Formula & Space group & Theory & Remark & Mean electron mass [m_e] \\
\hline
tetragonal N4 Sc2 Sn1 Zn1 & I$\bar{4}$ & DFT (PBEsol) & - & 0.51 \\
CsLiPdF6 & P312 & hybrid DFT (HSE06) & - & 4.48 \\
rhombohedral Mg3 O8 Ti2 Zn1 & R$\bar{3}$m & r2SCAN+D3(BJ) & - & 4.25 \\
orthorhombic Al5 As4 Sb1 & Imm2 & HISS & - & 0.31 \\
rhombohedral Mg1 Pb4 S5 & R$\bar{3}$m & DFT (LDA) & doubtful: the gap is so narrow that the bands may be inverted & 0.25 \\
rhombohedral Cd1 Pb4 S1 Te4 & R$\bar{3}$m & MS-PBEl & - & 0.18 \\
monoclinic Ge2 Hg2 P3 Sb1 & C2 & hybrid DFT (HSE06) & - & 0.03 \\
trigonal Ca1 Cd1 O2 & P3$_{1}$21 & WC & - & 0.37 \\
tetragonal Ag1 Ga1 Se4 Si1 & I$\bar{4}$ & WC & - & 0.17 \\
tetragonal Hg1 Na1 Sb1 Se4 & I$\bar{4}$ & HSE12s & - & 0.34 \\
orthorhombic Ca3 F2 Si1 & Cmcm & DFT (r2SCAN) & doubtful & 0.57 \\
tetragonal Au1 Cs5 O2 S1 & P4/mmm & DFT (LDA) & - & 0.89 \\
Y2SnSe4 & C2/m & mBJ & doubtful & 0.69 \\
monoclinic Al2 Ge2 O7 & C2/m & MGGAC & - & 0.37 \\
RaSrBiAsO6 & R3 & DFT (PBEsol) & - & 0.34 \\
ScIn3GaN5 & R3m & DFT (LDA) & - & 0.10 \\
monoclinic Ge6 Si3 Sn1 & Cm & DFT (r2SCAN) & - & 0.13 \\
monoclinic Hf1 Pt1 Se6 Zr1 & Cm & r2SCAN+rVV10 & doubtful & 1.12 \\
rhombohedral H6 La1 Rh1 & R$\bar{3}$m & hybrid DFT (HSE06) & - & 0.50 \\
trigonal Al1 Ga4 In1 P6 & P3m1 & SG4 & doubtful & 0.38 \\
orthorhombic Br1 H4 I1 Na2 O2 & Pmm2 & DFT (r2SCAN) & - & 0.37 \\
monoclinic Ga1 In1 S2 & Cm & rev-vdW-DF2 & - & 0.28 \\
Mg4HfSnO8 & F-43m & revTPSS & - & 0.30 \\
tetragonal Ba3 S6 Y2 & I4/mmm & r2SCAN-L & - & 1.04 \\